Simulation summary

We ran HSE06 on r²SCAN geometries on an O atom (bonded to 1 In, 1 Ga and 2 Zn; 2.88 Å from the defect) at an O vacancy holding one H (charge -1; as H on metal; the missing O was bonded to 2 In and 1 Ga; nearest metals In at 1.4 Å, In at 2.1 Å, Ga at 2.7 Å, Ga at 3.2 Å and Zn at 3.2 Å) in reduced-density amorphous InGaZnO4 (ρ = 5.53 g cm⁻³) (remark: such values missed their lab check; a learned potential made the glass; it may ionize in a larger cell; metals trap two of the electrons, and in HSE06 such forms are almost never as stable as charge +1) and found that its NQCC C_Q for ¹⁷O is -2.20 MHz.